DFT results

Ga5N3PAs (R3m) by PET-MAD-S 1.6 (machine-learned potential) => enthalpy of formation -0.3 eV/atom
CaYPt2Ga (Imm2) by DFT (LDA) (remark: doubtful: it includes the strain energy of another functional's geometry) => enthalpy of formation -1.0 eV/atom
Ba2CPNIBr (Pm) by DFT-PBEsol => enthalpy of formation -1.2 eV/atom
La2Lu2In2O (I4/mmm) by MACE-MPA-0 (machine-learned potential) => enthalpy of formation -1.2 eV/atom
RhAl2 (Fm-3m) by PET-MAD-S 1.6 (machine-learned potential) => enthalpy of formation -0.7 eV/atom
CaNi2AlGa (I-4m2) by AM05 (remark: doubtful: it includes the strain energy of another functional's geometry) => enthalpy of formation -0.3 eV/atom
Mo3NbCN2 (Imm2) by DFT (LDA) (remark: doubtful: it includes the strain energy of another functional's geometry) => enthalpy of formation -0.6 eV/atom
Sn3CuAu2 (R-3c) by DFT-HSE06 => enthalpy of formation -0.1 eV/atom
NdMg2La (Fm-3m) by DFT-PBEsol (remark: not the ground state) => enthalpy of formation 0.0 eV/atom
C11H24Cl6Tl2Te2 (P-1) by rVV10 => enthalpy of formation -0.3 eV/atom
ZrAgF6 (Fm-3m) by LAK (remark: doubtful: it includes the strain energy of another functional's geometry) => enthalpy of formation -3.0 eV/atom
AsAl3N2P2 (P3m1) by DFT-PBEsol => enthalpy of formation -0.5 eV/atom
RbTlAu2I4 (I222) by DFT-r2SCAN => enthalpy of formation -0.8 eV/atom
Fe2CoMn3 (P2/m) by DFT-PBEsol (remark: not the ground state; doubtful) => enthalpy of formation 0.0 eV/atom
CaAgS2 (P4/mmm) by RPA@r2SCAN => enthalpy of formation -1.2 eV/atom
CeGaO3 (R-3c) by DFT-r2SCAN => enthalpy of formation -3.0 eV/atom
Nb2CoIrNi8 (P-4m2) by DFT-PBEsol => enthalpy of formation -0.2 eV/atom
ScPd2Sb (P63/mmc) by DFT-r2SCAN => enthalpy of formation -0.8 eV/atom
Sr3LaAg4 (R-3m) by DFT-PBEsol => enthalpy of formation -0.2 eV/atom
Ga3SiCP2N (Pm) by DFT-PBEsol => enthalpy of formation -0.2 eV/atom
Ca2PdAu3In2 (P3m1) by DFT-r2SCAN => enthalpy of formation -0.7 eV/atom
ordered Ga0.625Al0.375As (Amm2) by DFT-r2SCAN => enthalpy of formation -0.5 eV/atom
Cu2HgPbS3Se (P1), P1 atomic arrangement with 50% mixed pairs by PET-OMAD-S (machine-learned potential) => enthalpy of formation -0.2 eV/atom
ordered CdS0.4Te0.6 (R-3m) by SOGGA (remark: doubtful: it includes the strain energy of another functional's geometry) => enthalpy of formation -0.3 eV/atom
Sc4TeS2 (Cmcm) by DFT-r2SCAN => enthalpy of formation -1.6 eV/atom
WIrNi2 (I4/mmm) by RPA@r2SCAN => enthalpy of formation -0.1 eV/atom
Ag3In2 (P-3m1) by DFT-r2SCAN => enthalpy of formation 0.0 eV/atom
In2Se5 (Cc) by r2SCAN+D3(BJ) => enthalpy of formation -0.5 eV/atom
ordered Mg0.5Cd0.5Se0.5Te0.5 (R3m) by DFT-PBEsol => enthalpy of formation -0.7 eV/atom
Nb2Cu3 (I4/mmm) by RPA@PBEsol (remark: doubtful: it includes the strain energy of another functional's geometry) => enthalpy of formation 0.1 eV/atom
ordered NiMoSi1.5Ge0.5 (P4mm) by r2SCAN+rVV10 => enthalpy of formation -0.1 eV/atom
Al5InP2As4 (P3m1) by DFT-r2SCAN => enthalpy of formation -0.6 eV/atom